tetragonal SrTiO3, ruthenium substituting for titanium (Ru_Ti), total magnetization (μB): 1 for q = -1, 0 for q = -2 by HISS (remark: depends on the cell's size; may include a distortion of the host itself; such values missed their lab check) -> relaxation energy in charge state -1, from the equilibrium geometry of charge state -2 0.75 eV, Huang–Rhys factor on the q = -1 potential energy surface, starting from the q = -2 structure 17, effective vibrational energy ħΩ of the charge -1 state along the -1/-2 configuration coordinate 33 meV, relaxation energy in charge state -2, from the equilibrium geometry of charge state -1 0.74 eV, Huang–Rhys factor on the q = -2 potential energy surface, starting from the q = -1 structure 16, effective vibrational energy ħΩ of the charge -2 state along the -1/-2 configuration coordinate 34 meV
rhombohedral Bi2Se3, niobium substituting for bismuth (Nb_Bi) by DD-RSH-CAM (remark: a further charge may be stable; this method missed its lab check) -> most positive thermodynamically stable charge state 2 e, lowest stable defect charge state 0.00 e
the reaction MoBr4* → MoBr3* + Br* on Si-terminated tetragonal MoSi2(112) precovered with 8.1 Cl per nm², 1.24 nm² cell by RPBE//rev-vdW-DF2 (remark: the surface itself rearranges; the layer has a lower arrangement that the search missed; the saddle has no imaginary mode on a rigid slab; the layer rearranges into a higher form than its reference, and a lower one may exist; may include a further rebuilding of the surface; the reactant is unbound in this method, so this means little) -> transition-state energy relative to the adsorbed reactant 2.99 eV
baddeleyite-type HfO2, hydrogen-titanium pair (H_i–Ti_Hf), net magnetization 0 μB (q = -1), 1 μB (q = -2), metastable geometry for q = -1 by HSE06 (remark: one charge is never the lowest (negative U); the pair isn't bound at some charges; such barriers missed their lab check, and real ones can be far lower) -> classical thermal barrier for electron capture from the 1D configuration-coordinate model, starting charge state -1 0.12 eV, Marcus electron-capture barrier, q = -1 0.13 eV
vapor-phase ligand metathesis of MoOF4 with Al(C2H5)3 giving MoO(C2H5)F3 and Al(C2H5)2F by ωB97X-D3(BJ) -> entropy of the singlet transition state for step 2 of 2 relative to the separated reactants at 298 K and 1 bar -187.0 J/(mol K), zero-point part of the activation enthalpy with respect to the separated reactants in step 2 of the 2-step singlet mechanism 7.3 kJ/mol
cubic AuAl2 (Fm-3m, No. 225), niobium substituting for aluminum (Nb_Al) by r²SCAN -> q_Bader(Nb) 1.29 e, Nb site moment, m(Nb) 0 μB, defect relaxation volume 5.3 Å3, minimum Nb-Au distance 2.64 Å, minimum Nb-Al distance 3.02 Å
non-crystalline In-Ga oxide of metal composition In:Ga = 2:1, O atom (bonded to 2 In and 1 Ga; 3.93 Å from the defect) at an O vacancy (charge +2; the missing O was bonded to 2 In and 1 Ga; nearest metals Ga at 2.1 Å, In at 2.3 Å, In at 2.4 Å, In at 3.4 Å and In at 3.6 Å) by r²SCAN (remark: not checked against measurements; a learned potential made the glass; without the cell's charged background, about 0.2 eV higher per unit of positive charge; with the core hole its sign may differ) -> initial-state O 1s core-level shift (CLS) from the mean O binding energy in the defect-free film 0.22 eV, initial-state ΔBE(O 1s) vs. the same atom without the defect -0.13 eV
vapor-phase SiHCl insertion into a bond of Ta(CH3)3Cl2 producing Ta(SiHClCH3)(CH3)2Cl2 by PBE0-D3(BJ)//ωB97X-D3(BJ) (remark: the same calculation in ωB97M-V missed its lab check on transition metals' reaction enthalpies) -> ΔH of reaction at 298 K -221.5 kJ/mol
hydroxylated (0001) surface of hexagonal La2O3 with 10.0 OH groups per nm², N atom (in C6H17HfN2O; bonded to 2 C and Hf; accepting an H bond from O; one of 2 alike) of the adsorbed product of the step O-Hf(NEtMe)3* + H2O → O-Hf(NEtMe)2(OH)* + HNEtMe (earlier: Hf(NEtMe)4 binds at O-H and loses NEtMe as HNEtMe), surface coverage 0.83 nm⁻² by r2SCAN+rVV10 (remark: one of several forms of this termination; the surface is metastable, as it has a lower form; the product may have lower forms) -> minimum N–C bond length 1.44 Å, largest bonded N–C distance 1.45 Å, d_N-Hf 2.15 Å, H···A contact length of the accepted hydrogen bond (D = O) 2.13 Å, height relative to the topmost heavy atom of the surface before adsorption 2.5 Å
H:Si(100)-2×1 with both atoms of every dimer singly terminated, reaction Si-H* + InCp → Si-In* + CpH (ligand exchange on a hydrogen-ended surface), 1.18 nm² surface cell by transition-state theory on rev-vdW-DF2//r2SCAN+rVV10 (remark: not checked against measurements) -> common logarithm of the rate coefficient in s⁻¹ for reaction from the adsorbed state at T = 300 °C 3.7, common logarithm of the rate coefficient in s⁻¹ for reaction from the adsorbed state at T = 400 °C 5.1
Dy2O3 (Ia-3), Cu on Dy's site, on the 8a site with 6 O neighbours at a mean 2.28 Å, in the growth that favours it most, with chemical potentials relative to the elements of -0.51 eV for Cu and -7.83 eV for Dy by r2SCAN with HSE06 band edges (remark: an unsure finite-size correction; the guest's 4f shell is frozen; not checked against measurements) -> formation energy (charge -4, Fermi level at VBM) 19.41 eV
V_O + N near the SiO2/GaN(1-100) interface, in the amorphous SiO2, 0.7 Å away from interface 1 by HISS (remark: one site in one model; the defect moves or rebonds away from this site; includes a wider rearrangement of the stack; not checked against measurements) -> binding energy Eb referenced to an isolated N atom, positive for a bound state, with the defect charge unchanged at +2 3.32 eV, binding energy Eb referenced to an isolated N atom, positive for a bound state, with the defect charge unchanged at +1 3.34 eV, E_bind(N) (relative to the isolated atom, εF at the VBM of GaN, positive if exothermic) 3.32 eV, energy gain on capture of a neutral N atom from vacuum (Fermi level at the centre of the GaN gap, positive if exothermic) 4.62 eV
isolated Co adatom on Al(111) with 25% Sn in the top layer by RPBE (remark: the same calculation in r2SCAN+rVV10 missed its lab check on metal adatoms; the adatom is metastable, as it's lower once it enters or rearranges the surface; functionals disagree on its spin; the added element's arrangement is assumed) -> adsorption energy relative to the free atom (negative = bound) -3.610 eV
non-crystalline Ga-Zn oxide of metal composition Ga:Zn = 2:1, O atom (bonded to 3 Ga; 3.43 Å from the defect) at an O vacancy holding one H (charge +1; as H on metal; the missing O was bonded to 2 Ga and 2 Zn; nearest metals Zn at 1.9 Å, Ga at 1.9 Å, Zn at 2.4 Å, Ga at 2.4 Å and Zn at 3.4 Å) by HSE06 on r2SCAN geometries (remark: such values missed their lab check; a learned potential made the glass) -> ¹⁷O NMR quadrupolar coupling parameter C_Q 4.64 MHz
rutile SnO2 (P42/mnm), Pd on Sn's site, charge +1, spin 1/2, about C2v symmetry, nucleus: O with 1 Pd at 1.95 Å and 2 Sn at 2.10 Å, 3.9 Å from the atom with the most spin by PBEsol on HSE06 geometries (remark: the sign means little, as η is near 1) -> ¹⁷O quadrupolar coupling constant CQ 5.63 MHz
Si3Ge (P-4m2) with Te on 1.04% of the Si sites (3.8×10²⁰ cm⁻³), ordered alloy, periodic array of neutral dopants, site beside 2 Si and 2 Ge, at the undoped r2SCAN lattice, site symmetry mm2, no spin-orbit coupling by HSE06 on r2SCAN geometries (remark: not checked against measurements; another form is close in energy, and other methods may prefer it; its carriers are neither clearly free nor bound) -> rms electron–impurity matrix element times supercell volume at momentum transfer 0.57 Å⁻¹, 0.21 eV from the band edge 29 eV Å³